Computed values

Task: estimate the r2SCAN meta-GGA result for a Zn atom (bonded to 4 O; 3.23 Å from the defect) at an O vacancy (charge 0; the missing O was bonded to 1 Ga and 2 Zn; nearest metals Ga at 1.5 Å, Zn at 1.5 Å, Zn at 2.2 Å, Zn at 3.2 Å and Zn at 3.6 Å) in amorphous gallium-zinc oxide (1:5 Ga:Zn) (remark: not checked against measurements; a learned potential made the glass; with the core hole its sign may differ).
Answer: initial-state Zn 1s binding-energy shift (relative to its element's mean in the defect-free film) -0.56 eV and initial-state Zn 1s binding-energy shift (relative to the same atom without the defect) 0.01 eV

Task: estimate the r2SCAN on HSE06 geometries result for Mg replacing Al paired with Mg replacing Al (Mg_Al–Mg_Al) in theta-aluminum(III) oxide (charge +1, spin 3/2, on the Al site with 4 O at a mean 1.77 Å and the Al site with 6 O at a mean 1.93 Å, about C1 symmetry, nucleus: Mg with 6 O at 1.96 to 2.12 Å, part of the defect, 2.06 Å from the atom with the most spin) (remark: the isotropic part lacks core polarization).
Answer: isotropic ²⁵Mg hyperfine coupling a 0.73 MHz and axial ²⁵Mg hyperfine coupling b (A∥ = a + 2b) -0.08 MHz

Q: What does ωB97X-D3(BJ) give for the gas-phase oxidative addition RhH(PF3)3 + NH3 → RhH2(NH2)(PF3)3 (remark: a species has a lower, rearranged form; a species is a high-lying triplet, not what would really form)?
A: The reaction entropy at 298 K and 1 bar is -100.5 J/(mol K) and the zero-point contribution to the reaction enthalpy is -14.8 kJ/mol.

Q: What does r2SCAN meta-GGA give for the V_Ru–Cl complex in RuTi (Pm-3m) (Cl coordinated by 4 Ti and 1 Ru)?
A: The Bader charge of Cl is -0.91 e and the Bader volume of Cl is 15.8 Å³.

Q: What does DD-PBE0 on HSE06 geometries give for Mn on Ti's site in anatase TiO2 (I41/amd) (charge +1, spin 2, about Cs symmetry, nucleus: O with 1 Mn at 1.94 Å and 2 Ti at 2.10 to 2.32 Å, 1.94 Å from the atom with the most spin) (remark: a lower, rearranged state exists; a state with opposed spins is lower; the ground state is unsure)?
A: The isotropic ¹⁷O hyperfine coupling a is -11.8 MHz, the axial ¹⁷O hyperfine coupling b (A∥ = a + 2b) is -30.5 MHz, the quadrupole coupling eQVzz/h of ¹⁷O is -12.2 MHz and the net spin on the atom (in its Voronoi cell) is 0.831 electrons.

Q: What does HSE06 hybrid DFT give for F replacing O paired with a Ge vacancy (F_O–V_Ge) in hexagonal germanium(IV) oxide (defect charge 0, electron spin 1/2, point symmetry ~C1)?
A: The net spin on all the F atoms is 0.00 electrons, the net spin on all the Ge atoms is -0.01 electrons and the net spin on all the O atoms is 1.01 electrons.

Q: What does ωB97M-V/SMD//B3LYP-D4 give for the Zr–O cleavage reaction ZrF3–OSi(OH)3 + HF + H3O⁺ in water (zirconium silicate cluster model) (3 additional explicit water molecules, 1 M pre-associated etchant, alternative to the lowest pathway found, incoming group binds to the metal first) (remark: this method missed its lab check; the metal has fewer neighbors than in many solids, so may react far more easily than its film; the metal may hold too few waters; ωB97M-V's barriers on metals are below measured ones; forms with a further bridge, which can be much lower, were left out)?
A: The Gibbs energy barrier at 25 °C (largest rise from the reactants or any minimum reached first) is 28.2 kJ/mol.

Q: What does r2SCAN meta-GGA give for Ti2AlC (P63/mmc) (MAX-phase structure, in tension along [10-10], other stresses relaxed) (remark: past the first instability in r2SCAN)?
A: The stiffness of the softest long-wavelength acoustic wave (at 15% tensile strain) is 43.9 GPa and the stiffness of the softest long-wavelength acoustic wave (at 17.5% tensile strain) is 22.2 GPa.

Task: estimate the RPBE//rev-vdW-DF2 result for Ni(dmap)2 adsorbed on Ni/Si-terminated NiSi(111) precovered with 1.3 dmap per nm² (1.54 nm² cell, dmap: 1-dimethylamino-2-propoxide) (remark: the same calculation in rev-vdW-DF2 missed its lab check on clean surfaces).
Answer: adsorption energy (negative if bound) -2.17 eV

Q: What does HSE06 hybrid DFT give for Fe replacing Al (Fe_Al) in wurtzite aluminium nitride (P6_3mc) (charge -1, spin 2, about Cs symmetry, nucleus: Al with 4 N at 1.84 to 1.91 Å, 3.1 Å from the atom with the most spin, mean of 2 alike)?
A: The quadrupole coupling eQVzz/h of ²⁷Al is -4.39 MHz, the field-gradient asymmetry η is 0.41, the net spin on the atom (in its Voronoi cell) is 0.008 electrons, the net s spin on the atom (in its PAW sphere) is 0.001 electrons, the net p spin on the atom (in its PAW sphere) is 0.002 electrons and the net d spin on the atom (in its PAW sphere) is 0.002 electrons.

Q: What does r2SCAN on HSE06 geometries give for B replacing Si paired with Mg replacing Si (B_Si–Mg_Si) in 4H-carborundum (4H polytype, charge 0, spin 3/2, on the quasi-cubic site of Si and the quasi-cubic site of Si, about C1 symmetry, nucleus: Mg with 4 C at 2.12 to 2.16 Å, part of the defect, 2.12 Å from the atom with the most spin) (remark: the ground state is unsure; the sign means little, as η is near 1)?
A: The quadrupole coupling eQVzz/h of ²⁵Mg is 2.80 MHz.

Q: What does r2SCAN+rVV10 give for perovskite BaZrO3 with 1 Al for Zr and 1 Nb for Zr in 8 formula units (lowest arrangement found, stress-free, space group Pm-3m, pseudocubic axes a ≤ b ≤ c) (remark: not checked against measurements)?
A: The lattice constant a is 4.145 Å, the lattice constant b is 4.145 Å, the lattice constant c is 4.145 Å, the volume per formula unit is 71.19 Å³ and the mean bond angle at the anions that join octahedra is 180.0 degrees.

Task: estimate the rev-vdW-DF2 result for an ordered monolayer of the phosphonic acid C8H19O3P (R-PO(OH)2 → RPO3H* + H*, R = octyl, H* on a surface anion) on bare tetragonal SrTiO3(001), SrO-ended (coverage 3.3 molecules nm⁻², 1 per surface cell).
Answer: number of gauche bonds in the tails 0 per cell, mean number of bonds to the surface 2 per molecule and mean bond length from the molecule's O to the surface's Sr 2.48 Å

Q: What does BEEF-vdW on rev-vdW-DF2 geometries give for an ordered monolayer of the phosphonic acid C12H27O3P (R-PO(OH)2 → RPO3* + H2, R = dodecyl) on unfunctionalized NiAl(110) (coverage 3.46 molecules nm⁻², 2 per surface cell) (remark: not checked against measurements; the molecules pull a cation off the surface, and may etch it)?
A: The reaction energy per molecule (from the uncoated surface and the gas, negative if favourable) is -3.20 eV.

Task: estimate the r2SCAN+rVV10 result for a surface Hf atom (bonded to 7 O; 1.5 Å below the adsorbate-free surface's top heavy atom) beside intact adsorbed Ti(OMe)4 on OH-terminated m-HfO2(-111) (terminal OH: 2.3 nm⁻², bridging OH: 2.3 nm⁻²) (at a coverage of 0.76/nm²) (remark: a bond of the surface opens).
Answer: shortest bond length Hf-O 2.03 Å and longest bond length Hf-O 2.24 Å

Q: What does HSE06 hybrid DFT give for Hf replacing La paired with an O vacancy (Hf_La–V_O) in hexagonal lanthanum sesquioxide (P-3m1) (charge -2, spin 3/2, on the O site with 4 La at a mean 2.39 Å, about C3v symmetry, nucleus: La with 7 O at 2.36 to 2.80 Å, 3.69 Å from the atom with the most spin) (remark: hardly checked against measurements for such a metal; the ground state is unsure; the orbital term is left out, and may be large; the isotropic part lacks core polarization)?
A: The principal ¹³⁹La hyperfine value (smallest in size) is 51.1 MHz, the principal ¹³⁹La hyperfine value (middle in size) is 51.1 MHz and the principal ¹³⁹La hyperfine value (largest in size) is 71.5 MHz.

Task: estimate the r2SCAN+rVV10//rev-vdW-DF2 result for CHOH on the Hf/N-terminated (100) surface of HfN (remark: the same calculation in rev-vdW-DF2 missed its lab check).
Answer: formation energy (against CH4(g), H2O(g) and H2(g)) 1.84 eV

Task: estimate the r2SCAN-D4//ωB97X-D3(BJ) result for the gas-phase dissociative ionization e⁻ + CrO2(OH)(OtBu) → CrO2(OtBu)⁺ + OH + 2 e⁻ (remark: not checked against measurements).
Answer: thermochemical threshold energy at 0 K 12.86 eV

Task: estimate the RPBE on rescaled r2SCAN geometries result for cleavage along a (001) plane doped with N at Si sites in moly disilicide (MoSi2) (I4/mmm) (C11b structure, N sheet of 2.44 nm⁻² or 1 per 4 primitive surface cells, uncharged cell, fracture plane between atomic layers spaced 1.33 Å, Si outermost on each face) (remark: not checked against measurements).
Answer: change in the rigid work of separation per N atom (from the pure crystal's) -2.37 eV, peak traction (in rigid separation, estimated at r2SCAN's peak opening) 26.7 GPa and relative change in the peak traction (from the pure crystal's, estimated at r2SCAN's peak opening) -17.0 %

Task: estimate the TASK result for V_Si with 4 H atoms added, near the interface of HfO2 on Si(001) (3.1 Å inside the Si from interface 1, where its top (001) surface meets HfO2) (remark: one site in one model; its depth differs with its charge; the same calculation in HSE06 missed its lab check).
Answer: transition level above valence band of Si (+2/+1) 0.07 eV and transition level above valence band of Si (+1/0) 0.11 eV

Task: estimate the ωB97M-V/SMD//B3LYP-D4 result for intermediate 1 in the scission of the Si-O bond of SiO2 (cluster model Si(OSiH3)3-OSiH3) by the H2F3⁻ anion in an aqueous medium (3 further explicit waters, etchant at 1 mol/L, associative path; at this point: adduct).
Answer: Si-O Wiberg bond order (bond to the leaving group) 0.54, intrinsic atomic orbital charge on the central Si 1.88 e, intrinsic atomic orbital charge on the leaving O -1.00 e and Si-F Wiberg bond order (new bond) 0.44

Q: What does r2SCAN+rVV10 give for ZrSSe (Se-Zr-S from the bottom) on ZrSe2 at an upper-layer sliding of 7/12 of the long cell diagonal from AbC CbA stacking (ABC notation read from the bottom, anion planes capitalized, common strained lattice, AbC AcB reached at 1/3) (remark: not checked against measurements)?
A: The energy relative to AbC AcB stacking is 8.77 meV per unit cell, the interlayer spacing between the facing atomic planes is 3.217 Å and the electrostatic potential step (vacuum above minus below) is 34.5 mV.

Task: estimate the RPBE//rev-vdW-DF2 result for the reaction SiCl* → Cl* + Si* on Si-terminated TaSi2(10-12) precovered with 11.8 Si per nm² (cell cross-section 1.53 nm^2) (remark: not checked against measurements; the surface itself rearranges; the layer rearranges into a higher form than its reference, and a lower one may exist).
Answer: reaction energy (each species adsorbed separately) -0.23 eV

Q: What does PBEsol on HSE06 geometries give for Ta replacing Si (Ta_Si) in zinc-blende SiGe (an ordered alloy, charge -1, spin 1, about Td symmetry, nucleus: Si with 4 Ge at 2.40 Å, 6.8 Å from the atom with the most spin, mean of 12 alike)?
A: The net spin on the atom (in its Voronoi cell) is 0.001 electrons.